compound, case, theory, net Bader charge of the germanium atom in the ground state [e], "Bader atomic charge q(Ge) in the core-hole final state, hole charge counted [e]", range (max − min) of Ge 3d5/2 shifts over like atoms in the initial-state approximation [eV]
clean Ge(100)-p(2×2) with buckled dimers, "surface Ge atom (bonded to 3 Ge, and to C of the adsorbate; 0.4 Å below the adsorbate-free surface's top heavy atom; one of 2 alike) beside intact adsorbed benzene, adsorbed at an areal density of 0.78/nm²", r²SCAN on r²SCAN+rVV10 geometries, 0.29, -0.04, 0.16